thermal ALD of Rh on Rh(111) from RhF6, then (CH3)3CNH2, doses: 10 Pa for 2 s then 100 Pa for 10 s, with 5 s purges | a mean-field microkinetic model on RPBE//rev-vdW-DF2 (worse than guessing on published processes) (remark: this model missed its lab check; saturation is unsure, as dense layers rebuild the surface; no growth of Rh, with solid RhF3 favoured; that may be false, as this functional puts deposition too far uphill) | net Rh growth per cycle at 100 °C 0.00 atoms/nm² | net Rh growth per cycle at 200 °C 0.00 atoms/nm² | net Rh growth per cycle at 300 °C 0.00 atoms/nm²